crystal & system & theory & remark & result \\
\hline
amorphous In-Ga-Zn oxide (In:Ga:Zn = 1:2:1) & Ga atom (bonded to 5 O; 2.41 Å from the defect) at interstitial H (charge -1; as a hydroxyl; nearest metals Ga at 2.4 Å, Ga at 2.4 Å, In at 2.8 Å, Ga at 2.9 Å and Ga at 3.0 Å) & HSE06 on r2SCAN geometries & such values missed their lab check; a learned potential made the glass; it may ionize in a larger cell; metals trap two of the electrons, and in HSE06 such forms are almost never as stable as charge +1; includes a lasting rearrangement of the glass & C_Q (e²qQ/h) of ⁷¹Ga 26.8 MHz \\
Co diffusion along the (11-24)[1-100] symmetric tilt grain boundary in hcp Ru & - & GGA-PBEsol & the same calculation in r2SCAN missed its lab check & segregation energy referenced to the solute's lowest-energy site in bulk Ru (negative values favor segregation) -0.36 eV \\